DFT results

[Boltzmann equation in the hybrid HSE06+D3] Sn3Te4 in R-3m, no. 166 (remark: without scattering by electrons; metallic, and in good metals electrons carry most of the heat; the lattice part leaves out scattering by electrons, so may be too high): ratio of the best direction's lattice thermal conductivity to the worst's at 300 K by the Boltzmann equation in HSE06 = 2.14, lattice thermal conductivity in its worst direction at 300 K by the Boltzmann equation in HSE06 = 1.18 W/(m K), mean lattice thermal conductivity at 300 K by the Boltzmann equation in HSE06 = 2.08 W/(m K)